DFT results

Within hybrid DFT (HSE06), hexagonal perovskite Ba5Ta4O15 is found to have a calculated E_g (direct) of 4.54 eV and a calculated band gap in the presence of spin-orbit coupling of 4.42 eV. Experiment gives it an optical gap of 3.97 eV (hexagonal layered perovskite, powder, 298 K, UV-vis diffuse reflectance).
Ca6Si2O (space group P21/c) was studied in hybrid DFT (HSE06), where its calculated E_g (direct) equals 1.20 eV.
NiGaO3 (space group P-1) was studied in r²SCAN+U, where its calculated E_g (direct) equals 0.75 eV.
Mg3SeS2 (space group Cc) was studied in hybrid DFT (HSE06), where its calculated E_g (direct) equals 4.07 eV, its ρ_calc equals 2.51 g/cm3 and its energy relative to competing phases equals 21 meV atom⁻¹.
Within HSEsol, GaAlSb2 (space group R3m) is found to have a calculated E_g (direct) of 1.04 eV, a ρ_calc of 4.97 g/cm3 and an energy relative to competing phases of 3 meV atom⁻¹.
Within hybrid DFT (HSE06), LiCN (space group Pnma) is found to have a calculated E_g (direct) of 7.27 eV.
CaZrGeO5 (space group P-1) was studied in hybrid DFT (HSE06), where its calculated E_g (direct) equals 5.64 eV and its calculated band gap in the presence of spin-orbit coupling equals 5.63 eV.
Within hybrid DFT (HSE06), RbTlZrSe3 (space group P21/m) is found to have a calculated E_g (direct) of 1.47 eV.